We ran rVV10 on a neutral Te-on-I antisite defect (Te_I) in Ga2Te2BrI (Cm) (36-atom cell, from the pure elements) and found that its defect formation enthalpy ΔHf is 1.77 eV.
When the anticotunnite Li2S (010) surface (7.5 Å film) is calculated with rSCAN, the electron affinity is 1.57 eV.
When the (110) surface of CaNbO4 (P-1) (11.2 Å film) is calculated with PBEsol, the electron affinity is 3.04 eV.
We ran r2SCAN on Ta2Nb2C5 (Cm) and found that its V/N is 12.1 Å^3/atom.
When the LaSF (11-20) surface (P-6m2) (4.1 Å film) is calculated with HSE06, the surface energy σ is 0.50 J/m^2.
When the Mg2Pd2Ga3 (001) surface (C2/m) (12.4 Å film) is calculated with MS-PBEl (remark: doubtful), the near-Fermi-level density of states (DOS, window half-width ≈ 0.2 eV) is 0.339 states/eV per atom.
We ran LDA on Cs2Li2CdHgSe4 (C222) (remark: doubtful: it includes the strain energy of another functional's geometry) and found that its mixing enthalpy with respect to I-4m2 CsLiHgSe2 and I-4m2 CsLiCdSe2 is 0.318 meV/atom.
We ran WC on a neutral P-on-B antisite defect (P_B) in LaCo2BP (I4mm) (25-atom cell) and found that its near-Fermi-level density of states (DOS, window half-width ≈ 0.4 eV) is 0.693 states/eV per atom.